Simulation summary

Q: What does DFT-PBE give for CrSeCl (#198)?
A: The ΔH<sub>f</sub> is -0.51 eV/atom.

Q: What does r²SCAN+rVV10 give for Ni<sub>2</sub>Ta<sub>6</sub>C<sub>3</sub>S<sub>6</sub> (#164)?
A: The ΔH<sub>f</sub> is -0.94 eV/atom.

Task: estimate the r²SCAN+rVV10 result for KInSnS<sub>4</sub> (#10).
Answer: ΔH<sub>f</sub> -0.88 eV/atom

Q: What does r²SCAN+rVV10 give for Bi<sub>2</sub>Cu<sub>2</sub>O<sub>5</sub>Br (#123)?
A: The ΔH<sub>f</sub> is -0.95 eV/atom.

Q: What does DFT-r2SCAN give for Zr<sub>2</sub>RuCu (#225)?
A: The ΔH<sub>f</sub> is -0.38 eV/atom.

Q: What does DFT-r2SCAN give for KHBPO<sub>5</sub> (#9)?
A: The ΔH<sub>f</sub> is -2.26 eV/atom.

Q: What does DFT-r2SCAN give for CaEuAlO<sub>4</sub> (#107)?
A: The ΔH<sub>f</sub> is -3.25 eV/atom.

Q: What does DFT-r2SCAN give for Lu<sub>2</sub>YMg<sub>3</sub> (#164)?
A: The ΔH<sub>f</sub> is -0.07 eV/atom.